Calculated properties

* Ra2CuPoO6 (Fm-3m, cubic), neutral antisite Po on the Cu sublattice, 40-site supercell: PBEsol+U electronic DOS in a window of about ±0.4 eV centered on the Fermi energy 0.170 states/eV per atom
* Ti2GeN (P63/mmc, hexagonal): HSE single-crystal elastic constant C33 333.6 GPa, single-crystal elastic constant C44 129.8 GPa, ν_VRH 0.278
* MnCo5Ga2 (I4/mmm, tetragonal): GGA-PBEsol compression modulus 205 GPa
* Ca2CuFeO3S, (100) surface slab, ~8 Å thick, outermost Fe replaced by Al: HSE12s net spin moment 0.31 μ_B/atom
* Ir2Ni(001) surface (Pnma, orthorhombic), 15.8 Å slab: r²SCAN surface energy γ 2.59 J/m²
* Ba2GeTe5 (Cm, monoclinic), neutral Ge-site vacancy, 32-site supercell: GGA-PBEsol electronic DOS in a window of about ±0.4 eV centered on the Fermi energy 0.245 states/eV per atom
* rock-salt ZrC (Fm-3m): GGA-PBEsol a-axis length 4.669 Å [lab value: a = 4.698 Å (B1 (NaCl), MC_x)]
* α-VIr (Cmmm): BLYP electronic DOS in a window of about ±0.4 eV centered on the Fermi energy 0.744 states/eV per atom
* Ga3AlP3Sb(11-20) surface (R3m, rhombohedral), 4.0 Å slab: GGA-PBEsol ionization potential (IP) 5.46 eV
* Sc6PtTe2 (P-62m): r2SCAN+SOC (remark: doubtful: it includes the strain energy of another functional's geometry) ΔH_f -0.98 eV/atom
* Sr2GaTe4 (P21/m, monoclinic): TM electronic DOS in a window of about ±0.4 eV centered on the Fermi energy 0.081 states/eV per atom
* Zn6S5Se (C222, orthorhombic): HSE a-axis length 5.472 Å, unit-cell parameter b 16.41 Å, cell parameter along the c axis 5.471 Å
* YRhPO(100) surface (P4/nmm, tetragonal), 5.9 Å slab: MS-B86bl (remark: doubtful: it includes the strain energy of another functional's geometry) surface energy γ 1.23 J/m²
* RbKFe2Se4 (C2, monoclinic): HSE calculated widest band gap in the vicinity of the Fermi level 2.104 eV, calculated energy gap between occupied and unoccupied states 2.104 eV, maximum site-projected spin moment 3.730 μB
* SrZrPI(11-20) surface (R3m, rhombohedral), 4.0 Å slab: HSE (remark: doubtful: this k-mesh is coarse for a metal) ionization potential (IP) 2.78 eV
* CoPdAu2In (P3m1, trigonal), neutral In-site vacancy, 30-site supercell: GGA-PBEsol electronic DOS in a window of about ±0.4 eV centered on the Fermi energy 0.980 states/eV per atom, spin polarization ratio near the Fermi energy 2.25 %, total spin moment per cell 0.251 μB, maximum site-projected spin moment 1.905 μB